Computed values

Formula  Space group  System  Functional  Remark  Result
Ta  Im-3m  Ru migration by the interstitial mechanism  optB86b-vdW on r2SCAN geometries  not checked against measurements; a lower path may be missing; activation energies built on it missed their lab check  Em (3D) 0.23 eV
hydroxylated α-Al2O3(0001), with 15.3 bridging OH per nm²  -  C atom (in a molecule with no bond to the surface; bonded to 2 O and C) of intact adsorbed acetic acid, coverage 0.73 per nm²  PBEsol ΔSCF on r2SCAN+rVV10 geometries  not checked against measurements; less sure, as electrons probably drifted into a level that the hole pulls down  C 1s core-level shift (CLS) from the line of C with bonds to 2 O and to C in gas-phase AcOH -1.69 eV
In-Ga-Zn oxide (amorphous, 2:2:1 metal atomic ratio)  -  In atom (bonded to 6 O; 2.94 Å from the defect) at interstitial H (charge +1; as a hydroxyl; nearest metals Ga at 2.4 Å, Ga at 2.4 Å, In at 2.9 Å, In at 3.1 Å and Ga at 3.1 Å)  LAK on r2SCAN geometries  such values missed their lab check, which had only other elements; a learned potential made the glass  ¹¹⁵In NQCC (C_Q) -140 MHz
fluorite CaF2  -  H at an interstitial site, most stable configuration on the diffusion path  HSE06  not checked against measurements  P_min (q = +1, EF at VBM), lowest principal value of the elastic dipole tensor Pij (P > 0 for expansion) 1.2 eV; P2 (principal elastic dipole components ordered P1 ≤ P2 ≤ P3, positive = expansive), q = +1, EF = E_VBM 2.1 eV; largest principal elastic dipole component, q = +1, Fermi level referenced to and set at the VBM (positive sign for lattice dilation) 7.5 eV
the gas-phase dissociative ionization e⁻ + WCp(CO)2 → W(CO)2 + Cp⁺ + 2 e⁻  -  -  ωB97M-V//ωB97X-D3(BJ)  not checked against measurements; a ground state's spin is unsure  0 K thermochemical threshold energy 13.37 eV
the 180° domain wall on (10-10) in wurtzite Al0.574Sc0.213Y0.213N  -  the zigzag inversion boundary IDB*, one random arrangement of 216 sites  r2SCAN on r2SCAN+rVV10 geometries  not checked against measurements  σDW 177 mJ/m²; mean domain-wall motion barrier (rigid planar wall, one step) 234 mJ/m²
amorphous In-Ga-Zn oxide (In:Ga:Zn = 3:1:2)  -  In atom (neighbours O at 2.12, 2.17, 2.18, 2.22, 2.29 and 2.56 Å; nearest metal Zn at 3.09 Å; 3.07 Å from the defect) at interstitial H (charge 0; as H on metal; nearest metals In at 2.4 Å, Zn at 2.7 Å, Zn at 2.8 Å, Zn at 3.0 Å and In at 3.1 Å)  r²SCAN  a learned potential made the glass; the structure isn't a minimum in HSE06; this method's Ga and In couplings were 30 to 70% too small in two measured radicals; the isotropic part lacks core polarization; this form is never the stable one in HSE06  ¹¹⁵In isotropic hyperfine coupling constant -28.0 MHz; ¹¹⁵In hyperfine coupling tensor principal component (smallest in magnitude) -27.2 MHz; middle eigenvalue of the In-115 hyperfine matrix (ordered by magnitude) -28.0 MHz; principal ¹¹⁵In hyperfine coupling constant of greatest magnitude -28.7 MHz
vapor-phase SiH2 insertion into a bond of WBr5 producing W(SiH2Br)Br4  -  -  ωB97M-V//ωB97X-D3(BJ)  this method missed its lab check on transition metals' reaction enthalpies; strong spin-orbit coupling is left out; the bond is only partly broken in the product  ΔH of reaction at 298 K -262.2 kJ/mol; Gibbs free energy of reaction at 100 °C and 1 bar -199.4 kJ/mol; Gibbs free energy of reaction at 200 °C and 1 bar -182.3 kJ/mol; Gibbs free energy of reaction at 300 °C and 1 bar -165.2 kJ/mol; Gibbs free energy of reaction at 400 °C and 1 bar -148.2 kJ/mol
two-atom system of uncharged Ar and Pb in free space  -  head-on approach along the lowest potential curve found, at the stated c.m. energy  scalar-relativistic r2SCAN  not checked against measurements  classical turning point at 300 eV 0.882 angstrom; classical turning point at 1000 eV 0.634 angstrom; classical turning point at 3000 eV 0.4425 angstrom
RhAl  Pm-3m  randomly placed Cl atoms on Rh sites, 6.1 per 100 lattice sites, or 12% of the Rh sites  GGA-PBEsol  many defects may have changed form on relaxing  typical nearest-neighbour Cl–Cl separation 2.86 angstrom; typical nearest-neighbor distance from Cl to Rh 2.50 angstrom; typical nearest-neighbor distance from Cl to Al 2.33 angstrom; typical nearest-neighbour Rh–Rh separation 2.94 angstrom; typical nearest-neighbor distance from Rh to Al 2.51 angstrom; typical nearest-neighbour Al–Al separation 2.90 angstrom
clean Cu(111) surface  -  bis(ethylcyclopentadienyl)ruthenium adsorbed on a full inhibitor layer of 1-octanethiol (bound by OctSH → C8H17S* + ½ H2; 6.1 per nm²), less one molecule per cell,, 1.48 nm² surface unit cell  rev-vdW-DF2//r2SCAN+rVV10  not checked against measurements  energy change on adsorption of the intact molecule (negative if bound) -0.58 eV
the gas-phase dissociative ionization e⁻ + GaMe2(SMe) → GaMe(SMe)⁺ + CH3 + 2 e⁻  -  -  r2SCAN-D4//ωB97X-D3(BJ)  not checked against measurements  0 K thermochemical threshold energy 9.40 eV
gaseous WF(NH2)  -  name: amidofluorotungsten  binary-encounter-Bethe (BEB) theory on Hartree-Fock orbitals with an ωB97M-V threshold  not checked against measurements; Hartree-Fock's electronic state may differ from DFT's; a ground state's spin is unsure  8 eV total electron ionisation (EI) cross-section 0.0374 Å²; 10 eV total electron ionisation (EI) cross-section 0.441 Å²; 12 eV total electron ionisation (EI) cross-section 1.04 Å²; 15 eV total electron ionisation (EI) cross-section 2.08 Å²; 20 eV total electron ionisation (EI) cross-section 3.67 Å²; 30 eV total electron ionisation (EI) cross-section 6.03 Å²
O_i in a TiN(001)/a-Ta2O5/TiN(001) stack with 5.2 extra O atoms/nm²  -  1.8 Å from the outermost electrode layer at interface 1, areal density 8.6×10¹³ cm⁻²  r²SCAN  one site in one model  Bader charge transfer from defect to electrode, in electrons gained by the electrode -1.13; d_min of the O atom (bond to Ti) 1.82 angstrom; QTAIM atomic charge of O -1.11 e
baddeleyite-type HfO2  -  F on the O site, q = -1, 3-fold coordinated O site, host O–Hf bond lengths 2.04–2.14 Å  r²SCAN  -  Bader charge of one Hf atom 2.2 Å from the defect center (lower value of the 2 types at that distance) 2.30 e; Bader charge of one Hf atom 2.2 Å from the defect center (higher value of the 2 types at that distance) 2.66 e; Bader charge on a single Hf atom at 2.3 Å from the defect centre 2.63 e; average net Bader charge of 2 oxygen atoms at a distance of 2.5 Å from the defect centre -1.33 e; average net Bader charge of 2 oxygen atoms at a distance of 2.7 Å from the defect centre -1.30 e; average net Bader charge of 2 oxygen atoms at a distance of 2.8 Å from the defect centre -1.30 e
Li3Ga2  R-3m  r2SCAN structure  GGA-PBEsol  -  ρλ along the a axis at constant λ 14.4 ×10⁻¹⁶ Ω m²; c-axis ρ₀λ figure of merit in the constant-mean-free-path approximation 18.0 ×10⁻¹⁶ Ω m²; ρ·λ (constant-MFP model, with ρ taken as 3/Tr σ) 15.4 ×10⁻¹⁶ Ω m²